Calculated properties

Compound & Symmetry & System & Method & Result \\
\hline
InBS3 & P61 & - & r2SCAN+rVV10 & volume 20.8 Å3/atom \\
Cu2 Hg1 O4 & I4$_1$/a & no spin & r2SCAN+rVV10 & volume 10.9 Å3/atom \\
Fe3 Mn4 Sb3 & P$\bar{3}$m1 & - & r2SCAN+rVV10 & formation energy -0.11 eV/atom \\
Mo1 N3 Nb4 & I4mm & - & DFT-r2SCAN & modulus of elasticity in shear 117.6 GPa; Young modulus 310 GPa \\
Ba6 O18 Tc5 & R$\bar{3}$m & double counting: following, bands: r2scan, kelvin: 600 & r2SCAN+DMFT at 600 K, paramagnetic & DMFT bandgap E$_g$ in the PM phase 0.0 eV; largest single-axis instantaneous local moment from dynamical mean-field theory 2.42 μ_B \\
Be1 I8 Li6 & Fm$\bar{3}$m & - & DFT-r2SCAN & crystal density 4.20 g cm⁻³; E$_{compound}$ − E$_{competing}$ phases 94 meV per atom; cohesive energy (E$_{coh}$) 2.71 eV/atom \\
Al3 H4 Ni1 O8 & Pmn2$_1$ & - & r2SCAN+U & B$_0$ 147 GPa \\
PdInF5 & C2221 & - & DFT-r2SCAN & volume 14.1 Å3/atom \\